DFT results

2H graphite (carbon) was studied in r²SCAN+rVV10, where its imaginary part of the interband dielectric function at 3 eV equals 5.4 and its imaginary part of the interband dielectric function at 5 eV equals 3.6. CFLa$_{2}$ (R3m) was studied in DFT-r2SCAN, where its La–C nearest-neighbor distance equals 2.59 Å and its La–F nearest-neighbor distance equals 2.81 Å. Within DFT-r2SCAN, PbSr (Cmcm) is found to have an imaginary part of the interband dielectric function at 3 eV of 13 and an imaginary part of the interband dielectric function at 5 eV of 4.9. C$_{6}$Nb$_{5}$Sc (C2/m) was studied in DFT-r2SCAN, where its plasma frequency equals 5.15 eV, its root mean square (RMS) electron velocity on the Fermi surface equals 6.29 ×10⁵ m/s, its ρλ equals 12.3 ×10⁻¹⁶ Ω m², its lowest Drude plasma frequency equals 4.74 eV, its largest principal value of ω$_{p}$ equals 5.75 eV and its electrical resistivity times electron mean free path (ρ·λ) for transport along the best axis equals 9.92 ×10⁻¹⁶ Ω m². Ga$_{3}$GePdRhSc$_{3}$ (P-6) was studied in DFT-r2SCAN, where its avg. Bader vol. (Sc) equals 11.3 Å³, its avg. Bader vol. (Rh) equals 21.6 Å³, its avg. Bader vol. (Pd) equals 24.3 Å³, its avg. Bader vol. (Ga) equals 17.0 Å³ and its avg. Bader vol. (Ge) equals 25.3 Å³. Within r²SCAN+U, BaLaCuCoO5 (P4mm) is found to have a bandgap pressure coefficient α$_{P}$ of 1.9 meV/GPa, a calculated dE_g/d ln V of -0.23 eV, a calculated dE_g^dir/d ln V of -0.20 eV, a d ln M/d ln V of 0.18 and a bulk modulus (K) of 123 GPa. Cu$_{4}$Pd$_{8}$Y (I4/mmm) was studied in DFT-r2SCAN, where its G-modulus equals 53.2 GPa, its elastic modulus equals 144 GPa, its lateral contraction ratio ν equals 0.35, its density equals 10.3 g/cm³, its bulk modulus (K) equals 162 GPa and its universal elastic anisotropy index equals 0.11. In$_{3}$O$_{4}$P (P6$_{3}$) was studied in GW (G0W0 from r²SCAN), where its calculated direct gap E$_{g}$^dir equals 2.79 eV, its VBM quasiparticle weight Z equals 0.78, its quasiparticle weight at the conduction band minimum equals 0.79, its calculated fundamental gap including spin–orbit effects equals 1.85 eV and its calculated lowest direct bandgap including spin-orbit interaction equals 2.78 eV.